{"formula": "trigonal Co₂In₃", "sg": "P-3m1, no. 164", "xc": "WC", "DOS within ~0.2 eV of EF [states/eV per atom]": 1.011, "spin polarization near the Fermi level [%]": -24.91, "max. atomic spin moment ms [Bohr magnetons]": 0.327}
{"formula": "orthorhombic TiAu₅", "sg": "Cmmm, no. 65", "xc": "EAM (force field)", "lowest q = 0 optical phonon frequency ν_opt (minus sign if imaginary) [cm-1]": 65.74}